DFT results

compound, symmetry, case, functional, remark, result
Ga2O3(010) (β phase) with a fluorinated surface of 2.9 terminal and 8.7 bridging F per square nanometre, -, "etch step *GaF2 + HCl(g) → *GaF2-Cl + H (on 1 O) (HCl splitting its H-Cl bond), at a site with one Ga that starts bonded to F at 1.75, F at 1.99, O at 1.87, O at 1.87 and O at 2.05 Å, 1.37 nm² cell", HSE06-D3(BJ)//r2SCAN+rVV10, "the surface is metastable, as it has a lower form", "calculated gap between the highest occupied and lowest unoccupied levels of the thin slab before reaction, including surface states 4.51 eV; HOMO level of the slab before the etch step (E_vac = 0) -9.85 eV; LUMO level of the slab before the etch step (E_vac = 0) -5.34 eV; calculated gap between the highest occupied and lowest unoccupied levels of the thin slab at the TS, including surface states 4.47 eV; calculated gap between the highest occupied and lowest unoccupied levels of the thin slab with adsorbed products, including surface states 3.62 eV"
reaction Ru(C2H5)Cp(CO)2* → Ru(cyclo[CCHCHCHCH])(C2H5)(CO)2* + H* on Ru(0001) precovered with 10.1 O per nm², -, surface cell area 1.59 nm², harmonic transition-state theory on r2SCAN+rVV10//rev-vdW-DF2, "the same calculation in rev-vdW-DF2 missed its lab check on clean surfaces' barriers; may be too fast, as any rise to the separated fragments isn't counted", log10 of the forward rate coefficient in s⁻¹ at 200 °C 0.5; log10 of the forward rate coefficient in s⁻¹ at 300 °C 3.0; log10 of the forward rate coefficient in s⁻¹ at 400 °C 4.9
polar Pca2₁ phase of Hf0.5Zr0.5O2 with 3.12 cat.% Be and compensating vacancies on 1.56% of O sites, -, "(001) film biaxially strained by 0%, one Zr16Hf15BeO63 SQS, P reversal in 32 f.u., lowest path found, path unconstrained", DFT-PBEsol, not checked against measurements, barrier height for polarization switching 27.1 meV per formula unit
SiH3SiH* + SiH3* formation from SiH3SiHSiH3* on the (210) plane of HfSi with a terminating Si layer (unit cell edges b < c < a), -, -, harmonic transition-state theory on r2SCAN+rVV10//rev-vdW-DF2, the same calculation in rev-vdW-DF2 missed its lab check on barriers; an adsorbate has partly split, log10 of the backward rate constant in site⁻¹ s⁻¹ at 300 °C and unit coverages 6.8
pristine Cu2O(111), -, "surface O atom (bonded to 3 Cu, and to Ga of the adsorbate; 0.3 Å below the adsorbate-free surface's top heavy atom) beside reacted GaMe3 (split into C2H6Ga (on O) and CH3O (with O from the slab, with no bond to the surface)), θ = 0.81 nm⁻²", r2SCAN ΔSCF on r2SCAN+rVV10 geometries, "its lab check passed, but had no case like this; another termination may be more stable; the surface is metastable, as it has a lower form; includes a rearrangement of the slab; other products may be lower", "EB(O 1s) (adsorbate-free surface E_vac = 0, calibrated to one experimental line) 535.74 eV; O 1s binding energy shift relative to the substrate peak 0.01 eV; initial-state term of ΔEB(O 1s) relative to the substrate line -0.23 eV; relaxation contribution to the O 1s chemical shift with respect to the substrate peak 0.24 eV"
β-Si3N4(0001) with 6.0 NH2 and 6.0 NH per nm², -, "band of the symmetric N-H stretch of weakly hydrogen-bonded NH2 bonded to Si (4 modes per cell) at the reacting site before the step Ru(chd)(CO)3 → Ru(chd)(CO)2* + CO (chd = 1,3-cyclohexadiene), 1.5 nm² cell", r2SCAN+rVV10, such values missed their lab check in r2SCAN+rVV10; rough for a hydrogen-bonded group, anharmonic wavenumber estimated from a Morse potential 3339 cm-1
InGaZnO4, P2/m, "complex of substitutional Mg on the Zn site and substitutional N on the O site, ordered cation arrangement, O site bonded to 2 Ga and 2 Zn at 2.03 Å on average, net magnetization 1 μB (q = 0), 0 μB (q = -1)", DD-r2SCAN, the pair isn't bound at some charges, (0/−1) acceptor level above the valence band 2.78 eV; (0/−1) acceptor level below the conduction band 1.30 eV
monoclinic ZrO2, P2_1/c, "complex of substitutional C on the O site and substitutional Nb on the Zr site, charge -1, on the O site with 4 Zr at 2.15 to 2.27 Å, atom: O with 2 Zr at 2.02 to 2.04 Å and 1 Nb at 2.28 Å, 2.3 Å from the defect", HSE06 ΔSCF on r2SCAN geometries, such values missed their lab check, O 1s XPS chemical shift vs. the equivalent site in the defect-free crystal -0.37 eV; O 1s core-level binding energy shift relative to the average over O sites in the perfect crystal -0.62 eV
HfO2, Pca2_1, "complex of substitutional Y on the Hf site and H at an interstitial site, charge -1, spin 1/2, about C1 symmetry, nucleus: Hf with 7 O at 2.03 to 2.26 Å, 4.35 Å from the atom with the most spin", DD-PBE0 on HSE06 geometries, this charge is never the stable one; the electron may be partly the host's own; the isotropic part lacks core polarization, ¹⁷⁷Hf isotropic hyperfine parameter a_iso 18.3 MHz; dipolar ¹⁷⁷Hf hyperfine coupling constant T (A∥ = a_iso + 2T) 0.91 MHz
tetragonal SrTiO3, -, "complex of substitutional Al on the Ti site and substitutional F on the O site, charge: +1 e, spin: 1/2, site: O (coordination 4 Sr + 2 Ti, d_avg = 2.49 Å), approx. symmetry: C1", DD-PBE0 on HSE06 geometries, some of the distortion may be the host's own, summed spin population Σρ(Al) -0.01 electrons; summed spin population Σρ(F) 0.00 electrons; summed spin population Σρ(O) 1.05 electrons; summed spin population Σρ(Sr) -0.01 electrons; summed spin population Σρ(Ti) -0.03 electrons
tantalum interstitial in amorphous Ta39Al14N47, -, "initial guess: largest voids, structure relaxed, mean across sites", DFT-r2SCAN, a learned potential made the glass, "Bader charge of Ta at the transition state of the easiest hop 1.45 e; atomic volume of Ta from Bader analysis, saddle point of the easiest hop 14.5 Å³; atomic magnetic moment of Ta at the saddle of the minimum-barrier hop 0 Bohr magnetons; d_min(Ta–X), X = any atom, at the lowest-energy-barrier saddle point 2.02 Å"
oxygen vacancy with incorporated fluorine near the interface between amorphous La2O3 and the amorphous SiO2 beneath it, -, "within non-crystalline La2O3, 1.8 Å from interface no. 1", TASK, one site in one model; the glass itself may hold the carrier; includes a wider rearrangement of the stack; involves a charge at which the stack's own anions bond to each other; an unsure charge correction; the same calculation in HSE06 missed its lab check, "trap energy ET − EV for the +3/+1 transition, with respect to the a-La2O3 valence band 0.77 eV"
rutile TiO2, P4_2/mnm, "substitutional Mo on the Ti site, total spin moment of 0 μB in the +2 charge state and 1 μB in the +1 charge state", DFT-HSE06, "depends on the cell's size; such barriers missed their lab check, and real ones can be far lower", "Marcus-theory energy barrier to electron capture, initial charge +2 0.00 eV"
amorphous In-Ga-Zn oxide (In:Ga:Zn = 2:1:3), -, "H atom (neighbours Ga at 1.67 Å (which has 3 O), Zn at 1.73 Å (3 O); nearest O at 2.69 and 2.84 Å) at an O vacancy holding one H (charge -1; as H on metal; the missing O was bonded to 1 Ga and 3 Zn; nearest metals Ga at 1.8 Å, Zn at 1.9 Å, Zn at 2.5 Å, Zn at 2.9 Å and Zn at 3.3 Å)", LAK on r2SCAN geometries, "such values missed their lab check, which had only other elements; a learned potential made the glass; it may ionize in a larger cell; metals trap two of the electrons, and in HSE06 such forms are almost never as stable as charge +1", ²H quadrupole coupling constant C_Q 0.062 MHz; quadrupole asymmetry parameter η 0.47
alpha-quartz GeO2, -, "complex of substitutional Si on the Ge site and substitutional Si on the Ge site, charge 0, C1 symmetry, local vibrational mode: the 6th highest of 16", DFT-r2SCAN, may lie within the host's longitudinal optical band, highest single-atom kinetic energy fraction of the mode among 4 O neighbors at 1.63 Å from the defect Si atom 0.20; mode kinetic energy fraction on O at 1.63 Å from the defect Si atom (2nd highest value among 4 such neighbors) 0.18; fractional contribution to the kinetic energy of the mode from one oxygen atom located 1.62 Å from the defect silicon 0.14; fraction of the mode's kinetic energy on the other of the two defect Si atoms 0.14; proportion of the vibrational mode's kinetic energy carried by an O neighbour 1.63 Å away from the Si of the defect (3rd greatest share of 4 such neighbours) 0.06; fraction of the mode's kinetic energy on one of the two Si atoms of the defect 0.06
amorphous indium gallium zinc oxide with an atomic ratio of In:Ga:Zn = 2:1:1, -, "In atom (bonded to 5 O and 1 H; to 5 O without the defect; 2.30 Å from the defect) at an O vacancy holding one H (charge -1; as H on metal; the missing O was bonded to 1 In, 1 Ga and 1 Zn; nearest metals Ga at 1.5 Å, In at 1.9 Å, Zn at 2.4 Å, Ga at 3.4 Å and Ga at 3.6 Å)", DFT-r2SCAN, "not checked against measurements; a learned potential made the glass; it may ionize in a larger cell; metals trap two of the electrons, and in HSE06 such forms are almost never as stable as charge +1; without the cell's charged background, about 0.2 eV higher per unit of positive charge; with the core hole its sign may differ", "In 1s binding energy shift in the initial-state approximation, relative to the In mean in the pristine film 0.02 eV; change in the atom's initial-state In 1s binding energy on introducing the defect 0.03 eV"